First-principles data

Q: What does DFT-PBEsol give for ordered HfV3Si0.5Ge1.5 in C2, monoclinic?
A: The DOS near E_F (about ±0.4 eV) is 0.913 states/eV per atom.

Q: What does TM give for InAu2Sb in Pm, monoclinic?
A: The DOS near E_F (about ±0.4 eV) is 0.408 states/eV per atom.

Q: What does DFT-r2SCAN give for LaCrO4 in C2/c, monoclinic (on the lattice of LaMoO4)?
A: The DOS near E_F (about ±0.4 eV) is 0.269 states/eV per atom, the spin polarization P close to the Fermi level is 99.97 % and the maximum site-projected spin moment is 0.980 μB.

Task: estimate the r²SCAN+D3(BJ) result for NbW3S4Se4 in P-6m2, hexagonal.
Answer: DOS near E_F (about ±0.4 eV) 0.208 states/eV per atom